First-principles data

Formula	Symmetry	System	Theory	Remark	Result
WMoPt$_2$	I4/mmm, no. 139	-	PET-OMAD-S (machine-learned potential)	-	elastic constant C44 184.8 GPa; Poisson's ratio (Hill average) 0.277; longitudinal speed of sound in a polycrystal 5.183 km/s; transverse speed of sound in a polycrystal 2.881 km/s; elastic Debye temperature 387.8 K
Sn3Ge2C	I-4m2	+2% uniaxial strain along [001]	r²SCAN	-	lattice constant a 4.047 Å; lattice constant c 17.78 Å; density 5.857 g/cm³; mean distance to the nearest neighbour 2.468 Å; shortest distance from Sn to its first shell of neighbours 2.338 Å; longest distance from Sn to its first shell of neighbours 2.606 Å
In$_5$Br$_3$I$_2$	C2/m, no. 12	-	PBEsol	-	mean electron effective mass 0.22 electron masses
BaYLiAg	I4/mmm, no. 139	-	WC	doubtful: it includes the strain energy of another functional's geometry	formation energy -0.07 eV per atom